DFT results

Task: estimate the rev-vdW-DF2 result for CH3NH adsorbed on Mo/Si-terminated tetragonal MoSi2(110).
Answer: sum of net atomic Bader charges over the adsorbate -0.69 e, work function change upon adsorption at one adsorbate per 1.25 nm² -0.38 eV and highest harmonic wavenumber of the adsorbate 3297 cm^-1

Q: What does rev-vdW-DF2 give for HCOO on N(CH₃)₂-precovered Mo(110) (2.7 N(CH₃)₂/nm²) (supercell area of 1.12 nm²)?
A: The sum of net atomic Bader charges over the adsorbate is -1.33 e, the adsorption-induced work function change is -0.08 eV and the highest harmonic wavenumber of the adsorbate is 2983 cm^-1.

Task: estimate the rev-vdW-DF2 result for SiH3Cl adsorbed on Ni-terminated δ-Ni2Si(100) (axes b < a < c) precovered with 22.9 Ni per nm² (1.05 nm² cell) (remark: an adsorbed state may be short-lived; it may split as it lands).
Answer: sum of net atomic Bader charges over the adsorbate 0.04 e, adsorption-induced work function change 0.44 eV and highest harmonic wavenumber of the adsorbate 2119 cm^-1

Q: What does rev-vdW-DF2 give for SiH2Cl2 adsorbed on Ni/Si-terminated NiSi(111) precovered with 2.6 PF3 per nm² (1.16 nm² cell)?
A: The sum of net atomic Bader charges over the adsorbate is 0.01 e, the adsorption-induced work function change is 0.06 eV and the highest harmonic wavenumber of the adsorbate is 2222 cm^-1.

Task: estimate the rev-vdW-DF2 result for BHCl adsorbed on Rh(100) (remark: some starts fell apart, so it may be short-lived).
Answer: sum of net atomic Bader charges over the adsorbate -0.04 e, work function change upon adsorption at one adsorbate per 1.16 nm² -0.06 eV and highest harmonic wavenumber of the adsorbate 2516 cm^-1

Task: estimate the rev-vdW-DF2 result for a H₂O adsorbate on Si-terminated Mo₃Si(110) bearing 17.7 O atoms nm⁻² (supercell area of 1.35 nm²) (remark: the surface itself rearranges; the layer rearranges into a lower form than its reference; the layer has a lower arrangement that the search missed; may include a further rebuilding of the surface).
Answer: sum of net atomic Bader charges over the adsorbate 0.02 e, adsorption-induced work function change -0.49 eV and highest harmonic wavenumber of the adsorbate 3591 cm^-1

Q: What does r2SCAN+rVV10 give for adsorbed B₂H₆ on an unsupported WSe₂ monolayer (molecularly adsorbed at 0.66 per nm²)?
A: The adsorbate charge state from Bader charge analysis (net charge, electron gain negative) is -0.02 e and the adsorption-induced vacuum level shift is 0.00 eV.

Task: estimate the rev-vdW-DF2 result for Al(CH3CH(CH2)CH3)3 adsorbed on Al/Ni-terminated NiAl(110) precovered with 1.2 iPr-amd per nm² (1.64 nm² cell, iPr-amd: N,N'-diisopropylacetamidinate) (remark: it may split as it lands).
Answer: sum of net atomic Bader charges over the adsorbate -0.05 e, adsorption-induced work function change 0.10 eV and highest harmonic wavenumber of the adsorbate 3003 cm^-1

Q: What does r2SCAN+rVV10 give for GaMe3 adsorbed on β-Si3N4(0001) with 6.0 Cl and 6.0 NH per nm² (molecularly adsorbed at 0.67 per nm²) (remark: at best metastable, as a reacted form is lower in r2SCAN+rVV10)?
A: The adsorbate charge state from Bader charge analysis (net charge, electron gain negative) is 0.00 e and the adsorption-induced vacuum level shift is 0.02 eV.

Q: What does r2SCAN+rVV10 give for NO adsorbed on hydroxylated monoclinic HfO2(001), with 7.6 bridging OH per nm² (coverage 0.95 per nm², intact)?
A: The adsorbate charge state from Bader charge analysis (net charge, electron gain negative) is -0.06 e, the adsorption-induced vacuum level shift is -0.11 eV and the modulus of the adsorbate's Hirshfeld-projected spin magnetic moment is 0.91 μ_B.

Q: What does r2SCAN+rVV10 give for CH₄ on GaN(10-10) with every surface Ga bonded to one F and every surface N bonded to one H (molecularly adsorbed at 1.01 per nm²)?
A: The adsorbate charge state from Bader charge analysis (net charge, electron gain negative) is 0.02 e and the adsorption-induced vacuum level shift is -0.16 eV.

Q: What does rev-vdW-DF2 give for atomic I adsorbed on Si-terminated TaSi2(10-12) precovered with 17.7 Ta per nm² (1.53 nm² cell) (remark: the surface itself rearranges; the layer has a lower arrangement that the search missed)?
A: The sum of net atomic Bader charges over the adsorbate is -0.56 e, the adsorption-induced work function change is -0.17 eV and the highest harmonic wavenumber of the adsorbate is 111 cm^-1.